We ran r2SCAN+rVV10 on an SnS-type monolayer of GeSe (at -2% strain along the zigzag axis with the other axis held, uniform polarization reversal at fixed lattice, s is the path length over all atoms) (remark: not checked against measurements) and found that its metal off-centering along the armchair direction at s = 0.17 Å is 0.50 Å, its metal off-centering along the armchair direction at s = 0.37 Å is 0.36 Å, its metal off-centering along the armchair direction at s = 0.58 Å is 0.20 Å, its metal off-centering along the armchair direction at s = 0.88 Å is 0.02 Å and its metal off-centering along the armchair direction at s = 1.13 Å is 0.00 Å.